First-principles data

Calculations on a substrate-free HfO2 film 6 cation layers thick, cut parallel to the (-101) plane of the monoclinic P21/c crystal (bare) with r²SCAN+rVV10 (remark: not checked against measurements) yield a mean cation q_Bader (cation layer 1 from the surface, two-face average) of 2.57 e, a mean cation q_Bader (cation layer 2 from the surface, two-face average) of 2.63 e and a mean cation q_Bader (cation layer 3 from the surface, two-face average) of 2.66 e.